AlAuCdS<sub>4</sub> (R3m) / MACE-MPA-0 (machine-learned potential) (remark: doubtful: it relaxed to a cell whose proportions differ from the given one's by over 8%) / lowest optical phonon at the zone centre (negative if imaginary) 31.50 cm⁻¹
wurtzite InAs (P63mc), +2.4% biaxial strain in the (11-20) plane / GGA-PBEsol / lowest optical phonon at the zone centre (negative if imaginary) 41.40 cm⁻¹
YIn2N3 (P-3m1) / revPBE / lowest optical phonon at the zone centre (negative if imaginary) 91.16 cm⁻¹
SrAl4 (I4/mmm), -0.8% biaxial strain in the (100) plane / PET-MAD-S 1.6 (machine-learned potential) / lowest optical phonon at the zone centre (negative if imaginary) 86.39 cm⁻¹
GaTe, sheet, -2.4% biaxial strain in its plane / LDA / lowest optical phonon at the zone centre (negative if imaginary) 43.98 cm⁻¹
cupric oxide (P4<sub>2</sub>/mmc) / LDA / lowest optical phonon at the zone centre (negative if imaginary) 175.7 cm⁻¹
CaPbTi2O6 (I-42m) / MACE-MPA-0 (machine-learned potential) / lowest optical phonon at the zone centre (negative if imaginary) -132.8 cm⁻¹
magnesium sulfide (P3m1), -1% biaxial strain in the (0001) plane / GGA-PBE / lowest optical phonon at the zone centre (negative if imaginary) 34.51 cm⁻¹ / mean electronic relative permittivity 4.043 / long-wavelength refractive index (mean over directions) 2.011 / birefringence (extraordinary less ordinary index) 0.009 [experiment: unstrained MgS (halite structure, Fm-3m): refractive index = 2.27 (at 589 nm); unstrained MgS (rock salt, Fm-3m): electronic permittivity = 5.1]
cubic CsPbF3 (Pm-3m) / GGA-PBEsol / lowest optical phonon at the zone centre (negative if imaginary) -71.36 cm⁻¹
MoSeTe, sheet, +1% biaxial strain in its plane / Stillinger-Weber (force field) / lowest optical phonon at the zone centre (negative if imaginary) 136.4 cm⁻¹
HgCs<sub>2</sub>F<sub>4</sub> (I4/mmm), -1.5% biaxial strain in the (001) plane / LDA / lowest optical phonon at the zone centre (negative if imaginary) 49.44 cm⁻¹ / mean electronic relative permittivity 2.932
3C-silicon carbide, +0.5% biaxial strain in the (001) plane / GFN1-xTB (tight binding) / lowest optical phonon at the zone centre (negative if imaginary) 680.2 cm⁻¹
HfZrSe4 (P-3m1), +2.25% biaxial strain in the (0001) plane, other dimensions held / PBE+D3(BJ) / lowest optical phonon at the zone centre (negative if imaginary) 23.98 cm⁻¹
SnHfO<sub>4</sub> (P-4m2) / GGA-PBEsol / lowest optical phonon at the zone centre (negative if imaginary) 37.41 cm⁻¹ / mean electronic relative permittivity 5.251 / long-wavelength refractive index (mean over directions) 2.292 / birefringence (extraordinary less ordinary index) -0.064
Ga<sub>3</sub>P<sub>2</sub>As (P3m1) / GFN1-xTB (tight binding) / lowest optical phonon at the zone centre (negative if imaginary) 53.67 cm⁻¹
ideal β-cristobalite germanium dioxide (Fd-3m) / GGA-PBEsol (remark: doubtful) / lowest optical phonon at the zone centre (negative if imaginary) -151.5 cm⁻¹
Sn<sub>4</sub>Ni<sub>3</sub>Co (R3) / GGA-PBE / lowest optical phonon at the zone centre (negative if imaginary) 64.71 cm⁻¹
Cd2Mn2SeTe3 (P3m1) / SevenNet-l3i5 (machine-learned potential) / lowest optical phonon at the zone centre (negative if imaginary) 26.46 cm⁻¹
CuCaGeSe<sub>3</sub> (P-6) / GGA-PBE / lowest optical phonon at the zone centre (negative if imaginary) -115.6 cm⁻¹
InLiOTe (Pmm2), -2.25% biaxial strain in the (001) plane, other dimensions held / GGA-PBE / lowest optical phonon at the zone centre (negative if imaginary) 57.99 cm⁻¹
Ge<sub>3</sub>Si (R-3m), +1.5% biaxial strain in the (0001) plane, other dimensions held / GGA-PBE / lowest optical phonon at the zone centre (negative if imaginary) 53.98 cm⁻¹
CdHgSSe (P3m1), +1.6% uniaxial strain along [0001] / PBEsol+D3 / lowest optical phonon at the zone centre (negative if imaginary) 24.92 cm⁻¹
MoTi (Cmmm), +2.25% shear strain between [100] and [010] / GGA-PBEsol / lowest optical phonon at the zone centre (negative if imaginary) 174.8 cm⁻¹
PdCs<sub>2</sub>F<sub>6</sub> (Fm-3m) / SevenNet-0+D3(BJ) (machine-learned potential) / lowest optical phonon at the zone centre (negative if imaginary) 59.42 cm⁻¹